Crystal; Space group; Functional; B0 [GPa]
La3GeS2; P-3m1; PBEsol; 73
Rb8Pt2As3P; Cm; MACE-MPA-0 (machine-learned potential); 14
W2IrRh; #139; PET-OMat-S (machine-learned potential); 309
Ti4TaAl5; #123; SevenNet-l3i5 (machine-learned potential); 119
Ta2Pd4Au3; C2/m; MACE-MPA-0 (machine-learned potential); 201
ordered Zr2ZnIn0.25Ga0.75; #71; MACE-MPA-0 (machine-learned potential); 97
ZrCl2Br2; P2/c; r2SCAN+D3(BJ); 12
Co5Ni4Ag3; #8; EAM (force field); 134